According to DFT (PBE), Mg8Fe3Sn (P63cm) has a magnetic moment per atom of 0.00 μ_B/atom.
According to GLLB-SC, α-B2O3 (P3121, no. 152) has a theoretical bandgap of 10.94 eV. When B2O3 (P3121) is measured, the band gap is 9.0 eV (α, hexagonal).
According to SevenNet-l3i5 (machine-learned potential), NbHfSr2O6 (I4/m, no. 87) has an atomic volume of 13.7 Å³ per atom.
At the DFT (PBE) level, AlGaCu2O4 (P-3m1, no. 164) (+3% biaxial strain in the (0001) plane) shows an atomic volume of 11.3 Å³ per atom.
At the r2SCAN+D3(BJ) level, B2NP (P3m1, no. 156) (at 1.5 GPa) shows a relative change in volume ΔV/V_0 of -3.024 %.
According to r2SCAN meta-GGA, CuLiCl2 (R-3m, no. 166) has an E_f of -1.23 eV atom⁻¹.
At the DFT (PBE) level, Pr12Mn5Bi (Immm) shows an atomic volume of 29.2 Å³ per atom.
According to PET-OMat-S (machine-learned potential), Ti3Mo3C2N4 (P-3m1) has an atomic volume of 10.3 Å³ per atom.
At the PET-OMat-S (machine-learned potential) level, MoTiSr3O7 (I4mm, no. 107) (+1% biaxial strain in the (100) plane) shows an atomic volume of 13.9 Å³ per atom.
At the DFT (PBEsol) level, ThTi2O6 (C2/m) (+3% uniaxial strain along [001]) shows a hole effective mass (harmonic mean over directions) of 1.363 m0, a strain energy of 7.737 meV atom⁻¹ and a uniaxial stress (tension positive) of 6.331 GPa.
According to DFT (PBE), AlB2-type YB2 (-2% biaxial strain in the (0001) plane) (remark: doubtful) has a strain energy of 12.03 meV atom⁻¹.
According to PBE+D3(BJ), VS2 (P-3m1, no. 164) (+2.4% biaxial strain in the (0001) plane) has a length of lattice vector a of 3.214 Å, a unit-cell parameter c of 5.535 Å, a density of 3.860 g/cm^3, a nearest-neighbor distance averaged over all atoms of 2.349 Å, a distance from vanadium to the closest atom in its first coordination shell of 2.349 Å and a first-shell V bond distance (max.) of 2.349 Å. As measured, unstrained VS2 (octahedral, P-3m1) has a = 3.29, c = 5.66 Å (metal-rich sample).
According to MACE-MPA-0 (machine-learned potential), AlZnCuMn (P4mm, no. 99) has a G_Hill of 51.63 GPa, a Hill Young's modulus E_H of 135.4 GPa, a second-order elastic constant C11 of 199.0 GPa, a second-order elastic constant C12 of 54.02 GPa, a second-order elastic constant C13 of 109.9 GPa and a second-order elastic constant C33 of 134.6 GPa.
At the SevenNet-l3i5 (machine-learned potential) level, SnSi3 (P-4m2, no. 115) (on the lattice of GeSi3) (remark: without LO-TO splitting) shows a top zone-centre optical mode of 523 cm^-1.
At the r2SCAN meta-GGA level, Mo2TiPtTe8 (Pmm2, no. 25) shows a D(E) averaged from about 0.4 eV below to about 0.4 eV above E_F of 0.604 states/eV per atom.
According to DFT-LDA, PtCoFe2 (Amm2, no. 38) (remark: doubtful: it includes the strain energy of another functional's geometry) has an E_f of 0.03 eV atom⁻¹.